Q: What does RPBE on rescaled r2SCAN geometries give for the point defect Cl_i in dipalladium silicide (P-62m) (at 1 bar Cl2, assuming no compound formation) (remark: not checked against measurements)?
A: The base-10 logarithm of the solid solubility of chlorine at 100 °C in atoms per matrix atom is -37.6, the base-10 logarithm of the solid solubility of chlorine at 400 °C in atoms per matrix atom is -22.9 and the base-10 logarithm of the solid solubility of chlorine at 800 °C in atoms per matrix atom is -16.1.

Q: What does r2SCAN+rVV10 on rescaled r2SCAN geometries give for the bound vacancy–chlorine pair in titanium (P6_3/mmc) (exposed to HCl and H2 at 1 bar each, equilibrium vacancy population, compound formation suppressed) (remark: not checked against measurements)?
A: The base-10 logarithm of the solid solubility of chlorine at 100 °C in atoms per matrix atom is -23.1, the base-10 logarithm of the solid solubility of chlorine at 400 °C in atoms per matrix atom is -14.7 and the base-10 logarithm of the solid solubility of chlorine at 800 °C in atoms per matrix atom is -10.7.

Task: estimate the RPBE on rescaled r2SCAN geometries result for interstitial Cl in Ti2CN (I41/amd) (Cl takes a site of C and pushes that atom out, under 1 bar of Cl2, if no compound forms) (remark: not checked against measurements; the lowest interstitial has a host atom off its site, which may take a high barrier to reach; in the undisturbed crystal it would dissolve less, bind to vacancies much more strongly and perhaps move faster; the small cell strains the interstitial, raising its energy).
Answer: base-10 logarithm of the solid solubility of chlorine at 100 °C in atoms per matrix atom -91.8, base-10 logarithm of the solid solubility of chlorine at 400 °C in atoms per matrix atom -53.0 and base-10 logarithm of the solid solubility of chlorine at 800 °C in atoms per matrix atom -34.8

Q: What does RPBE on rescaled r2SCAN geometries give for the bound vacancy–chlorine pair in hafnium metal (P6_3/mmc) (vacancies in thermal equilibrium, Cl2 partial pressure of 1 bar, neglecting compound formation) (remark: not checked against measurements)?
A: The base-10 logarithm of the solid solubility of chlorine at 100 °C in atoms per matrix atom is -18.3, the base-10 logarithm of the solid solubility of chlorine at 400 °C in atoms per matrix atom is -11.8 and the base-10 logarithm of the solid solubility of chlorine at 800 °C in atoms per matrix atom is -8.7.